Simulation summary

crystal	theory	remark	migration barrier of the pair of substitutional Al and a vacancy on Cu sites (along [-111]) [eV]	migration barrier of the pair of substitutional Al and a vacancy on Cu sites (along [2-57]) [eV]
Al diffusion along the Σ13 (431)[-111] symmetric tilt grain boundary in fcc Cu	RPBE	the same calculation in r2SCAN missed its lab check	1.06	1.14